r²SCAN+U+rVV10 run on triclinic C2H14Mn2N2O10P2 in P1, triclinic finished: hole mass (at 3° from a) = 17 m_e
r²SCAN+rVV10 run on orthorhombic HgCd2S3 in Cmc21, orthorhombic finished: hole mass (along b) = 0.97 m_e, hole mass (along a) = 0.98 m_e, hole mass (along c) = 1.4 m_e
r²SCAN+rVV10 run on trigonal Nb3SI3Cl4 in P3m1, trigonal finished: hole mass (in the ab plane) = 4.6 m_e, hole mass (along c) = 17 m_e
r²SCAN+rVV10 run on trigonal KAgPuBr6 in P-31c, trigonal finished: hole mass (in the ab plane) = 6.1 m_e
DFT (r2SCAN) run on orthorhombic Ag4(SeO4)I2 in Pna21, orthorhombic finished: hole mass (along b) = 1.6 m_e, hole mass (along c) = 1.6 m_e, hole mass (along a) = 3.0 m_e
DFT (r2SCAN) run on CsAcF4 in P4/mmm finished: hole mass (in the ab plane) = 3.8 m_e, hole mass (along c) = 27 m_e
DFT (r2SCAN) run on monoclinic Na3Tl2AcO6 in C2/m, monoclinic finished: hole mass (along c) = 1.1 m_e, hole mass (along b) = 1.2 m_e
DFT (r2SCAN) run on monoclinic Rb2Cr2O7 in P21/c, monoclinic finished: hole mass (along b) = 21 m_e
r²SCAN+U+rVV10 run on tetragonal Fr3Mn2Cl7 in I4/mmm, tetragonal finished: hole mass (in the ab plane) = 7.9 m_e, hole mass (along c) = 5.5 m_e
r²SCAN+U run on Ba4Mn2PtO10 in Cmce finished: hole mass (along a) = 3.8 m_e, hole mass (along b) = 13 m_e, hole mass (along c) = 13 m_e
DFT (r2SCAN) run on rhombohedral RaRuF6 in R-3m, rhombohedral finished: hole mass (in the ab plane) = 26 m_e, hole mass (along c) = 26 m_e
r²SCAN+rVV10 run on La4O4ICl3 in P4mm finished: hole mass (in the ab plane) = 0.94 m_e
r²SCAN+rVV10 run on triclinic C16H24Cl2N2O4 in P-1, triclinic finished: hole mass (at 2° from a) = 21 m_e
r²SCAN+rVV10 run on orthorhombic KBaPS4 in Pnma, orthorhombic finished: hole mass (along b) = 0.54 m_e, hole mass (along a) = 3.0 m_e, hole mass (along c) = 7.2 m_e
DFT (r2SCAN) run on rhombohedral Sr3GeN3 in R-3, rhombohedral finished: hole mass (in the ab plane) = 2.6 m_e, hole mass (along c) = 0.51 m_e
DFT (r2SCAN) run on K2Ca2IrO6 in C2/m finished: hole mass (along a) = 4.8 m_e, hole mass (along b) = 43 m_e